## (10-11) Zr<sub>3</sub>O<sub>2</sub> surface [No. 167]
DFT (r2SCAN) results
work function: 2.9 eV

## (001) GaZn<sub>2</sub>Nb surface [No. 63]
DFT (r2SCAN) results
work function: 4.5 eV

## (010) TcNbB<sub>3</sub> surface [No. 63]
DFT (r2SCAN) results
work function: 4.5 eV

## (131) BiSnLa surface [No. 63]
DFT (r2SCAN) results
work function: 3.7 eV

## (101) OsThSb<sub>3</sub> surface [No. 57]
DFT (r2SCAN) results
work function: 4.2 eV

## (11-21) Au<sub>2</sub>Ag<sub>3</sub>K surface [No. 191]
DFT (r2SCAN) results
work function: 3.6 eV

## (100) WV<sub>3</sub> surface [No. 223]
DFT (r2SCAN) results
work function: 4.3 eV

## (010) RuTiO<sub>4</sub> surface [No. 65]
DFT (r2SCAN) results
work function: 5.7 eV

## (10-14) GeP<sub>3</sub> surface [No. 166]
r2SCAN+D4 results
work function: 5.0 eV

## (041) PaTe<sub>5</sub> surface [No. 63]
r2SCAN+rVV10 results
work function: 4.7 eV

## (111) SnIn<sub>3</sub>O<sub>6</sub> surface [No. 73]
DFT (r2SCAN) results
work function: 4.1 eV

## (130) BePtSc surface [No. 63]
DFT (r2SCAN) results
work function: 3.8 eV

## (211) NiCo<sub>3</sub> surface [No. 221]
DFT (r2SCAN) results
work function: 4.6 eV

## (111) AlCa<sub>3</sub>N surface [No. 221]
DFT (r2SCAN) results
work function: 3.3 eV

## (010) Pb<sub>2</sub>La<sub>5</sub>Ge<sub>2</sub> surface [No. 64]
DFT (r2SCAN) results
work function: 2.6 eV

## (01-15) Pb<sub>2</sub>Pd<sub>3</sub>S<sub>2</sub> surface [No. 166]
DFT (r2SCAN) results
work function: 4.5 eV